Computed values

A substitutional Ge impurity at the As site (next to 4 Ga) in tetragonal As5BGa4 (I-4) (1/15 substitution) was studied in DFT-PBEsol, where its ΔE_sub equals 1.24 eV.